Simulation summary

AlInTe2 [R-3m]
functional: PBEsol
B_0: 39 GPa

Rb2CsKAg4Te4 [C2/m]
functional: r2SCAN
hole conductivity effective mass (directional harmonic mean): 0.186 m_e
frequency of the highest optical mode at Γ in the computed cell: 142.7 cm^-1
mixing energy relative to RbKAg2Te2 and RbCsAg2Te2 in the P-3m1 structure: 8.558 meV/atom

Al3N6Sc2Y [P-3m1]
functional: PET-OMat-S (machine-learned potential)
cell volume per atom: 10.5 Å³ per atom

Sn2Si7C [R3m], +0.75% biaxial strain in the (0001) plane
functional: r2SCAN
lattice parameter along the a axis: 3.895 angstrom
unit cell dimension c: 47.65 angstrom
density ρ: 3.550 g/cm³
average nearest-neighbor distance ⟨d_NN⟩: 2.278 angstrom
minimum first-shell coordination distance d_min of Si: 1.899 angstrom
longest Si–neighbour distance in the first coordination sphere: 2.620 angstrom